At the r2SCAN level, BaSb2B4O12 [C2/c, monoclinic] (temp. 300 K) shows a median vg of heat-carrying phonons along the κ_max direction of 2.1 km/s and a median relaxation time of heat-carrying phonons along the highest-κ direction of 11 ps.